Simulation summary

With r2SCAN+D3(BJ), we obtain for a neutral missing Br atom (v_Br) in NbOBrI₂ (space group C2) (calculated in a cell of 30 atoms) an average outward displacement of the defect's nearest neighbors of 0.241 Å and a greatest distance moved by any host atom of 0.265 Å.
With GW (G0W0@r2SCAN), we obtain for NaIBr₃(100) (space group P1̄) (t_film = 11.1 Å) a theoretical direct gap Eg,dir of 4.212 eV.
Calculations on Zr6TiV3Ag2 (space group I4mm) with PBEsol+DMFT yield a maximum dynamically screened moment of a d shell in the paramagnetic state of 1.212 μB, a maximum instantaneous local moment of a d shell of 2.228 μB and an effective mass enhancement of 1.679.
Calculations on CaRuP(101) (space group P4/nmm) (t_film = 10.4 Å) with MS-PBEl (remark: doubtful: the cells may differ in a second way, such as a distortion that only some of them made, so their differences needn't come from the stated change) yield an E_vac − EF of 3.20 eV.
With PET-OMat-S (machine-learned potential), we obtain for La₃FeAl₃Si₂(101̄0) (space group P6̄2m) (t_film = 12.2 Å) a surface formation energy of 0.92 J/m2.
With PET-OMat-S (machine-learned potential), we obtain for a neutral missing Al atom (v_Al) (next to 6 Al and 6 Cu) in PtCu₃Al₃ (space group R3m) (28-atom supercell, elemental reference states) an energy of formation of 1.40 eV.
With DFT-r2SCAN, we obtain for Ru₃Ir(112̄0) (space group P6̄m2) (t_film = 8.1 Å) an E_vac − EF of 4.53 eV.
Calculations on a neutral missing Sn atom (v_Sn) (site 6 of 6) in CdSn₆ZnO₈ (space group Pm) (calculated in a cell of 32 atoms) with HSE06+D3(BJ) yield a DOS near EF (about ±0.4 eV) of 0.105 states/eV per atom.
With rSCAN, we obtain for lithium orthoantimonate(110) (space group P2/c) (t_film = 7.6 Å) (remark: doubtful: it includes the strain energy of another functional's geometry) a surface formation energy of 1.70 J/m2.
Calculations on a (110) film of FeP4 (about 9 Å thick, with As for the outermost P) with mBEEF yield an ionization energy of 5.39 eV.
Calculations on BeZnTe₂(112̄0) (space group P3m1) (t_film = 8.2 Å) with HSE12s yield a theoretical bandgap of 2.95 eV.
Calculations on a neutral missing Pd atom (v_Pd) in TaRuPtPd (space group Pmmm) (calculated in a cell of 32 atoms) with HISS yield a DOS near EF (about ±0.4 eV) of 0.417 states/eV per atom.
With DFT-HSE06, we obtain for a neutral Rh antisite on the Ge site (Rh_Ge) in Mg₂RhAl₄Ge₂ (space group C2/m) (calculated in a cell of 36 atoms) a DOS near EF (about ±0.4 eV) of 0.182 states/eV per atom.
Calculations on LaRu₂Si₂N (space group I4/mmm) with SCAN+rVV10 yield an enthalpy of formation of -1.07 eV per atom.
Calculations on Cu₄ZnCdGe₂S₄Te₄ (space group P1) with DFT-HSE06 yield a photon energy at which the absorption coefficient reaches 10 μm⁻¹ of 1.786 eV, an optical reflectivity at a wavelength of 589 nm of 32.64 %, a real part of the complex refractive index at 589 nm of 3.451, an optical constant k at λ = 589 nm of 0.825, a real part of the complex refractive index at 193 nm of 2.122 and an optical constant k at λ = 193 nm of 1.891.
Calculations on a sheet of TaWS2Se2 (space group Cm) (1 layer) with rVV10 yield an energy of cleavage of 0.50 J/m2.
Calculations on Al5AsTe2Se2 (space group Immm) with DFT (LDA) (remark: doubtful: the cell and its end members may not have kept one structure) yield a ΔE_mix vs. Immm Al₅AsSe₄ and Immm Al₅AsTe₄ of 20.50 meV per atom.
With DFT-HSE06, we obtain for a neutral missing N atom (v_N) in inverse perovskite Ca₃TlN (calculated in a cell of 40 atoms) a DOS near EF (about ±0.4 eV) of 0.550 states/eV per atom.
With rev-vdW-DF2, we obtain for Pt₄Pd₄Bi(100) (space group I4/mmm) (t_film = 12.7 Å) a DOS near EF (about ±0.2 eV) of 1.219 states/eV per atom.
With DFT-r2SCAN, we obtain for a neutral missing Fe atom (v_Fe) (site 2 of 6) in Fe₁₄CoNi (space group Cmmm) (calculated in a cell of 32 atoms) an average outward displacement of the defect's nearest neighbors of -0.100 Å and a greatest distance moved by any host atom of 0.104 Å.
Calculations on La₂Rh₂Pd(100) (space group P4/mbm) (t_film = 11.0 Å) with EV93 yield an E_vac − EF of 2.59 eV.
Calculations on a neutral interstitial O atom (Oᵢ) in ScHf₆N₈ (space group Fm3̄m) (30-atom supercell, elemental reference states) with rev-vdW-DF2 (remark: doubtful: it includes the strain energy of another functional's geometry) yield an energy of formation of 0.59 eV.
With DFT-PBEsol, we obtain for Pb substituting for Ag in TiMo5IrAg (space group Pmm2) (1 in 4) an energy of substitution of 0.28 eV.
With DFT-PBEsol, we obtain for a substitutional Cs impurity at the Rb site (Cs_Rb) in Rb₂HgSnTe₄ (space group I4̄2m) (on 1 of 8 sublattice sites) a cell length a of 8.791 Å, a cell parameter along the c axis of 7.386 Å, an average of the 10 shortest interatomic distances from the doping site of 3.756 Å and a volume change per atom of 1.077 %.
With GAM, we obtain for the (100) surface of AgNbSe3 (space group Cmcm) (6.9 Å film) a conduction band minimum below the vacuum level of 4.88 eV.
With DFT (LDA), we obtain for the (100) surface of CaMgGe (space group P4/nmm) (13.1 Å film) (remark: doubtful: it includes the strain energy of another functional's geometry) a surface formation energy of 0.94 J/m2.
With DFT (LDA), we obtain for SrPt₂GaAl (space group I4̄m2) a DOS near EF (about ±0.4 eV) of 0.460 states/eV per atom.
Calculations on In substituting for Al in TiAuAl (space group I4mm) (1 in 9) with OFR2 yield a DOS near EF (about ±0.4 eV) of 0.611 states/eV per atom.
Calculations on a neutral Ir vacancy in ZrTaIr2 (space group P4/mmm) (32-atom cell) with DFT (LDA) yield a DOS near EF (about ±0.4 eV) of 0.756 states/eV per atom.
With DFT-HSE06, we obtain for La₂Cu₃Al(101̄0) (space group P6₃/mmc) (t_film = 4.8 Å) (remark: doubtful: it includes the strain energy of another functional's geometry) a surface formation energy of 0.93 J/m2.
With DFT-PBEsol, we obtain for RuTlF₆(112̄0) (space group R3̄m) (t_film = 15.5 Å) a surface formation energy of 0.06 J/m2.
Calculations on the (010) surface of K2CuNbSe4 (space group Fddd) (16.7 Å film) with DFT-HSE06 yield a surface formation energy of 0.20 J/m2.